Computed values

Q: What does PET-OMat-S+D3(BJ) (machine-learned potential) give for CsAgMgTe₂ (cesium silver magnesium telluride) (space group I4̄m2) (remark: without LO-TO splitting)?
A: The highest optical phonon frequency at Γ is 252 1/cm.

Task: estimate the TASK result for SSe₂Y₂ (space group Immm).
Answer: directionally averaged hole effective mass (harmonic mean) 0.507 m_0

Task: estimate the HSE result for CaWF₆ (calcium tungsten fluoride) (space group P312) (cell parameters taken from SrWF₆).
Answer: computed energy gap 0.00 eV

Q: What does PET-OMAD-S (machine-learned potential) give for Rb₃AuI₂ (rubidium gold iodide) (space group Immm) (remark: without LO-TO splitting)?
A: The highest optical phonon frequency at Γ is 82 1/cm.

Task: estimate the HSE result for intermetallic BaPtZn (space group P6₃/mmc) (+2% axial strain along [112̄0] at fixed cross-section).
Answer: computed energy gap 0.00 eV

Q: What does DFT-LDA give for CaO₈P₂Zr (space group C2/m) (remark: doubtful)?
A: The directionally averaged hole effective mass (harmonic mean) is 3.529 m_0.

Task: estimate the rSCAN result for WS (tungsten sulfide) (space group P6̄m2) (remark: doubtful: it includes the strain energy of another functional's geometry).
Answer: ΔH_f 0.10 eV atom⁻¹

Q: What does MACE-MPA-0+D3(BJ) (machine-learned potential) give for ordered Hg₀.₇₅Zn₀.₂₅Te (space group Amm2) (under 4 GPa)?
A: The volume is 31.1 Å³/atom.